Formula; Symmetry; System; Functional; Remark; Result
monoclinic Mg6Cd2Zn4Te3S9; Pm; -; r2SCAN; -; computed smallest direct gap 0.945 eV
tetragonal MgSc2Ir; P4/mmm; under biaxial strain of -0.5% in the (110) plane; vdW-DF-C09; -; volume 20 Å³ per atom
orthorhombic ordered AlP0.2As0.8; Imm2; -; GFN1-xTB (tight binding); without LO-TO splitting; highest zone-center phonon frequency 414 cm⁻¹
trigonal Zn2Al2S2Se3; P-3m1; -; r2SCAN; doubtful: it includes the strain energy of another functional's geometry; formation energy -0.9 eV per atom
K6ZnCdH10; I-42m; +1% biaxial strain in the (001) plane; PET-OMat-S (machine-learned potential); -; volume 19 Å³ per atom
cubic Ba2PtNiS6; Fm-3m; at 1 GPa; HSE06; -; computed band gap 0.0 eV
CuInS2; Fdd2; I-4 order; MACE-MPA-0 (machine-learned potential); -; energy relative to the I-42d order 0.000 meV/atom
monoclinic NbOI2 (niobium oxide diiodide); C2/m; -; r²SCAN+D3(BJ); -; formation energy -1.7 eV per atom
orthorhombic PtPd2Al; Fmmm; +1% uniaxial deformation along [100]; PBEsol; -; volume 14 Å³ per atom
CsY2TlTe4; P-6m2; -; PBEsol; -; mean electron effective mass 0.49 electron masses
Cu4Ga4Se7Te; P3m1; -; rev-vdW-DF2; -; volume 23 Å³ per atom
BaAu2Pb2; P21/m; -; r2SCAN; -; "lattice constant a 5.036 Å; lattice constant b 4.887 Å; lattice constant c 11.60 Å; density 11.01 g/cm³; mean distance to the nearest neighbour 2.982 Å; β of the conventional cell 91.80 °"
hexagonal V2SiN2S2; P-6m2; -; HSE06; -; computed band gap 0.0 eV
Fe4SnC2Se; P-6m2; -; SevenNet-0 (machine-learned potential); -; lowest optical phonon at the zone centre (negative if imaginary) -35.04 cm⁻¹
triclinic C3F6; P-1; -; HSE06+D3(BJ); without LO-TO splitting; highest zone-center phonon frequency 1852 cm⁻¹
Ag2C2N2SeS; Pm; -; PBEsol; -; "density 3.414 g/cm³; mean distance to the nearest neighbour 1.557 Å; lattice constant a 6.302 Å; lattice constant b 4.281 Å; lattice constant c 7.421 Å; β of the conventional cell 113.1 °"
orthorhombic LaAuZn2Si; Imm2; +2.4% uniaxial deformation along [100]; PET-MAD-S 1.6 (machine-learned potential); -; "energy relative to the unstrained cell 2.993 meV/atom; uniaxial stress, positive in tension 2.119 GPa"
CaLaIn4; F-43m; -; HSE06; -; computed band gap 0.0 eV
VW2Pd12; I4/m; -; r2SCAN; -; volume 15 Å³ per atom
orthorhombic Hf3TaAu8; Immm; -; SevenNet-0 (machine-learned potential); -; formation energy -0.4 eV per atom
tetragonal Nb5Te4; I4/m; +3% uniaxial deformation along [001]; PBEsol; -; "density of states within about 0.2 eV of the Fermi level 0.625 states/eV per atom; uniaxial stress, positive in tension 2.888 GPa"
triclinic C10H14O4Pt; P-1; at 1.5 GPa; HSE06+D3; -; "longest distance from H to its first shell of neighbours 1.092 Å; change in volume -8.887 %"
AgInMnTe2; I-4m2; -; HSE06; -; largest spin moment on one atom 4.344 μB
WTi3Se8; P-6m2; on the lattice of WMo3Se8; rev-vdW-DF2; -; computed band gap 0.0 eV